Within DD-PBE0 on HSE06 geometries, the Sn-Co pair (Sn_Si–Co_i) in silicon (charge +1, spin 1, about C2v symmetry, nucleus: Si with 4 Si at 2.36 to 2.39 Å and 1 Co at 2.70 Å, 2.7 Å from the atom with the most spin) is found to have a Voronoi spin population of the atom of -0.004 electrons.
The Al-F pair (Al_Hf–F_O) in ferroelectric orthorhombic hafnium oxide (charge -1, spin 1/2, on the O site with 3 Hf at a mean 2.10 Å, about C1 symmetry, nucleus: Hf with 7 O at 2.05 to 2.23 Å, 3.42 Å from the atom with the most spin) was studied in PBEsol on HSE06 geometries (remark: this charge is never the stable one; the electron may be partly the host's own), where its Voronoi spin population of the atom equals 0.027 electrons.
Within PBEsol on HSE06 geometries, a pair made of a S substitutional on C and a vanadium substitutional on Si in 4H-silicon carbide (P6_3mc, no. 186) (4H polytype, charge 0, spin 3/2, on the quasi-cubic site of C and the quasi-cubic site of Si, about Cs symmetry, nucleus: Si with 4 C at 1.82 to 1.91 Å, 3.14 Å from the atom with the most spin, mean of 2 alike) is found to have a Voronoi spin population of the atom of 0.027 electrons.
Mn on Zr's site in monoclinic ZrO2 (P21/c) (charge 0, spin 3/2, about C1 symmetry, nucleus: Zr with 7 O at 2.06 to 2.28 Å, 3.3 Å from the atom with the most spin) was studied in HSE06, where its Voronoi spin population of the atom equals 0.005 electrons, its s contribution to the site's PAW-sphere spin magnetisation equals 0.002 electrons and its integrated d spin density inside the atomic PAW sphere equals 0.003 electrons.
A Fe substitutional on Hf in hafnon (hafnium silicate) (charge 0, spin 3, about C1 symmetry, nucleus: Fe with 6 O at 1.99 to 2.14 Å, part of the defect and with the most spin) was studied in HSE06 (remark: the ground state is unsure), where its Voronoi spin population of the atom equals 4.360 electrons, its s contribution to the site's PAW-sphere spin magnetisation equals 0.013 electrons, its integrated p spin density inside the atomic PAW sphere equals 0.015 electrons and its integrated d spin density inside the atomic PAW sphere equals 4.286 electrons.
Within PBEsol on HSE06 geometries, La on Hf's site next to Ti on Hf's site in HfZrO4 (Pc) (polar orthorhombic phase, Hf and Zr in alternate (001) planes, charge 0, spin 1/2, about C1 symmetry, nucleus: Zr with 7 O at 2.03 to 2.29 Å, 2.26 Å from the atom with the most spin) (remark: a lower, rearranged state exists) is found to have a Voronoi spin population of the atom of -0.004 electrons.
Within DD-PBE0 on HSE06 geometries, the Al-Y pair (Al_Si–Y_Zr) in zirconium silicate (I4_1/amd, no. 141) (charge -1, spin 1/2, about Cs symmetry, nucleus: Si with 4 O at 1.62 to 1.63 Å, 3.41 Å from the atom with the most spin) is found to have a Voronoi spin population of the atom of 0.000 electrons.
Within r²SCAN on HSE06 geometries, Mg on C's site next to interstitial C in C (Fd-3m) (charge -1, spin 1/2, about Cs symmetry, nucleus: C with 4 C at 1.50 to 1.56 Å, 2.17 Å from the atom with the most spin, mean of 2 alike) is found to have a Voronoi spin population of the atom of 0.035 electrons.